Computed values

According to PET-MAD-S 1.6 (machine-learned potential), Nb3Rh (Pm-3n) (remark: without LO-TO splitting) has a top optical phonon of 290 cm-1. At the DFT-LDA level, O6PbPtW (P312) shows a volume of 13.6 Å³/atom.